Computed values

We ran r2SCAN on HSE06 geometries on a Ta dopant on a Hf site (TaHf) in HfO₂ (Pca2₁, no. 29) (charge 0, spin 1/2, about C1 symmetry, nucleus: O with 1 Ta at 2.02 Å and 2 Hf at 2.13 to 2.15 Å, 2.02 Å from the atom with the most spin) (remark: the electron may be partly the host's own; in a test radical the isotropic part was over 25% off the all-electron value) and found that its isotropic ¹⁷O hyperfine coupling a is 0.23 MHz and its axial ¹⁷O hyperfine coupling b (A∥ = a + 2b) is -2.63 MHz.